Computed values

HISS run on Nb₃B₂ (P4/mbm, No. 127), sulfur atom occupying a boron lattice site, 1 in 12 finished: density of states within about 0.4 eV of the Fermi level = 0.215 states/eV per atom
GGA-PBEsol run on SnGe₃Si₁₀ (R3m, No. 160), antimony atom occupying a germanium lattice site (site 2 of 3), 1 in 9 finished: density of states within about 0.4 eV of the Fermi level = 0.170 states/eV per atom
HSE run on Y₂Pd₅Cu₅ (Pmmm, No. 47), strontium atom occupying an yttrium lattice site (18-fold site), 1 in 4 finished: density of states within about 0.4 eV of the Fermi level = 0.246 states/eV per atom
vdW-DF3-opt1 run on Sr₃Pd₃Si (P1̄, No. 2), neutral palladium vacancy (next to 3 Si), 28-atom cell finished: density of states within about 0.4 eV of the Fermi level = 0.508 states/eV per atom
GGA-PBEsol run on Hf2VS4Te2, Cl substituting for S (next to 1 Hf and 2 V) in a sheet, 1 in 12 finished: density of states within about 0.4 eV of the Fermi level = 0.399 states/eV per atom, spin polarisation near the Fermi level = 47.52 %, largest spin moment on one atom = 1.413 μB
SOGGA run on La₃Pt₄ (R3̄, No. 148), palladium atom occupying a platinum lattice site (site 2 of 3), 1 in 16 finished: density of states within about 0.4 eV of the Fermi level = 0.505 states/eV per atom
optB86b-vdW run on SnTe2 (P63mc), Al substituting for Sn, 1 in 8 finished: density of states within about 0.4 eV of the Fermi level = 0.555 states/eV per atom
optB86b-vdW run on ordered In₀.₆Al₀.₄P (C2/m, No. 12) finished: density of states within about 0.4 eV of the Fermi level = 0.438 states/eV per atom
HSE run on PdAl (P2₁3, No. 198), silicon atom occupying an aluminum lattice site, 1 in 16 finished: density of states within about 0.4 eV of the Fermi level = 0.172 states/eV per atom
HSE run on Mg₃Zr₂ (R3̄m, No. 166) finished: density of states within about 0.4 eV of the Fermi level = 0.522 states/eV per atom
GGA-PBEsol run on MnP-type PtSi, palladium atom occupying a platinum lattice site, 12.5% Pd finished: density of states within about 0.4 eV of the Fermi level = 0.244 states/eV per atom
DFT-LDA run on Sc₄Ru₂NiGa (R3̄m, No. 166), neutral gallium vacancy, 32-atom cell finished: density of states within about 0.4 eV of the Fermi level = 0.560 states/eV per atom